InGaZnO$_4$ (IGZO) [P2/m], N$_\text{O}$ center, Ga and Zn ordered in rows, charge -1, on the O site with 2 Ga at 1.90 Å and 2 Zn at 1.99 to 2.34 Å, atom: Ga with 1 N at 1.87 Å and 4 O at 1.90 to 2.34 Å, 1.9 Å from the defect | r2SCAN | Ga Bader charge q (ground state): 1.83 e | change in Ga Bader charge relative to the perfect crystal: -0.10 e
α-cristobalite SiO2(101) with 4.9 single silanols per nm², band of the O-H stretch of weakly hydrogen-bonded OH bonded to Si (2 modes per cell) at the reacting site after the step O-H* + Si(nPr)Cl3 → O-SiCl3* + C3H8, 1.6 nm² cell | r2SCAN+rVV10 (remark: such values missed their lab check in r2SCAN+rVV10; the product may have lower forms; rough for a hydrogen-bonded group) | Morse estimate of the anharmonic vibrational wave number: 3559 1/cm